Calculations on GaRuNiMg (Pmmm, No. 47) with DFT-r2SCAN yield a lightness (L*) of 79, a CIE a* of -2, a CIELAB b* of 1 and a metric chroma C*ab of 2.

With r2SCAN+rVV10, we obtain for WKRbS4 (P2_1/m, No. 11) an E_coh (SOC) of 4.28 eV atom⁻¹.

Calculations on Ir19Mg10B16 (I-43m, No. 217) with DFT-r2SCAN yield a density of electronic states at εF of 0.26 per eV per atom.

Calculations on ZrYAs (I4/mmm, No. 139) with DFT-r2SCAN yield an intraband plasma frequency of 3.57 eV, an RMS Fermi velocity of 3.69 ×10⁵ m/s, a product of electrical resistivity ρ and carrier mean free path λ of 16.7 ×10⁻¹⁶ Ω m², a minimum unscreened plasma frequency of 2.31 eV, a largest principal value of ωp of 4.05 eV and a ρλ product along the best axis of 13.4 ×10⁻¹⁶ Ω m².

Calculations on Pd2Sr3Sb3 (Cmcm, No. 63) with r2SCAN+rVV10 yield an interband imaginary permittivity ε″ at 0.5 eV of 13, an interband imaginary permittivity ε″ at 0.75 eV of 12, an interband imaginary permittivity ε″ at 1 eV of 9.1, an interband imaginary permittivity ε″ at 1.25 eV of 7.7, an interband imaginary permittivity ε″ at 1.5 eV of 12 and an interband imaginary permittivity ε″ at 2 eV of 13.

With DFT-r2SCAN, we obtain for Y2Rh5SnB2 (P4/mbm) an optical absorption per unit volume of a small spherical particle in water between 400 and 700 nm of 14 μm²/μm³ and an optical absorption per unit volume of a small spherical particle in water between 700 and 1350 nm of 6.1 μm²/μm³.

With r2SCAN+rVV10, we obtain for Sn2TeI2 (R-3m, No. 166) a convex hull distance ΔE_hull of 13 meV atom⁻¹, an atomisation energy per atom of 2.88 eV atom⁻¹, a crystal density of 5.54 g/cm^3 and a heat of formation with spin-orbit effects included of -0.397 eV atom⁻¹.

With DFT-r2SCAN, we obtain for TiNbMnFe (F-43m) a volume per atom of 13.5 A^3/atom.

With r2SCAN+U shifted to the HSE06 gap, we obtain for Li2CoMnCl6 (R3) a long-wavelength refractive index of 1.81, a high-frequency relative permittivity of 3.27, a refractive index at a wavelength of 589 nm of 1.84, a zero-frequency electronic birefringence Δn(0) of 0.004, a birefringence at 589 nm of 0.006 and an Abbe's number of 35.

Calculations on RuFe2V (F-43m, No. 216) with DFT-r2SCAN yield a lightness (L*) of 81, a CIE a* of -4, a CIELAB b* of 0.00 and a metric chroma C*ab of 4.

Calculations on CsYS2O8 (P-3, No. 147) with DFT-HSE06 yield a calculated Eg of 7.61 eV.

With DFT-r2SCAN, we obtain for KCu4Sb2 (R-3m) an interband imaginary permittivity ε″ at 3 eV of 11 and an interband imaginary permittivity ε″ at 5 eV of 6.3.

With r2SCAN+rVV10, we obtain for CdMgBaCl6 (P-31c, No. 163) a per-atom electron population of the occupied Ba(5p) states of 6.0, a mean energy of the filled barium 5p states measured from the valence band edge of -10.53 eV, a per-atom electron population of the occupied Cd(4d) states of 10, a mean energy of the filled cadmium 4d states measured from the valence band edge of -6.21 eV, a per-atom electron population of the occupied Cl(3p) states of 5.8 and a mean energy of the filled chlorine 3p states measured from the valence band edge of -1.19 eV.

Calculations on PdCu2Zn (P4/mmm) with DFT-r2SCAN (remark: metallic, and in good metals electrons carry most of the heat) yield a B/G ratio of 2.45, a longitudinal sound velocity vL of 5.04 km/s, a transverse sound velocity of 2.59 km/s, an average sound velocity of 2.90 km/s, a Debye temperature (ΘD) of 370 K and a minimum phonon thermal conductivity of 1.0 W m-1 K-1.

Calculations on FeZnF5 (P2_1/c, No. 14) with r2SCAN+U yield a nearest-neighbour bond length d(Fe–F) of 1.89 angstrom and a nearest-neighbour bond length d(Zn–F) of 1.92 angstrom.

With DFT-r2SCAN, we obtain for Bi2Sc4N (I4/mmm, No. 139) an optical absorption per unit volume of a small spherical particle in water between 400 and 700 nm of 13 μm²/μm³ and an optical absorption per unit volume of a small spherical particle in water between 700 and 1350 nm of 11 μm²/μm³.